DFT results

Task: estimate the r2SCAN+U+rVV10 result for melilite-type Sr₂MnSi₂O₇.
Answer: theoretical band gap Eg 3.30 eV

Task: estimate the r2SCAN meta-GGA result for B2 IrAl.
Answer: magnetic moment 0.00 μB per atom

Task: estimate the RPBE result for the (110) surface of VMo4Si3 (space group I4/mcm) (remark: on (110)).
Answer: dissociative adsorption barrier of gas-phase H₂ (RPBE) 0.00 eV

Task: estimate the r2SCAN, against HSE06's band edges result for Cu in an interstitial position in SrCa₂O₃ (space group P3̄m1).
Answer: ionisation energy of the defect's deepest level with respect to the closer band edge 1.17 eV

Task: estimate the r2SCAN meta-GGA result for O in an interstitial position in α-nickel sulphide.
Answer: relaxation volume Ω_rel of an interstitial oxygen atom 121.2 Å3 and difference in total cell magnetic moment (with minus without one interstitial O atom) 0.00 μ_B

Q: What does r2SCAN+rVV10 give for K₂HgSnSe₄ (space group I4̄2m)?
A: The ΔEf is -0.88 eV/atom.

Task: estimate the HSE06 hybrid DFT result for BaAg₂SiSe₄ (space group I4̄2m).
Answer: cell volume per atom 26.5 Å³ per atom

Task: estimate the r2SCAN meta-GGA result for BiTaO4 (space group P-1).
Answer: ΔEf -2.42 eV/atom

Q: What does r2SCAN+rVV10 give for the (102) ordered ZnTe₀.₅S₀.₅ surface (space group I4̄2d)?
A: The E_surf is 0.52 J m-2.

Q: What does r2SCAN+rVV10 give for Cs2HgGeTe4 (space group I-42m)?
A: The theoretical band gap Eg is 0.71 eV.

Task: estimate the r2SCAN meta-GGA result for Cu3Ni4GeV16O48 (space group C2).
Answer: bulk modulus K 70 GPa

Task: estimate the r2SCAN+rVV10 result for Ti8N5 (space group P-4m2).
Answer: cell volume per atom 11.5 Å³ per atom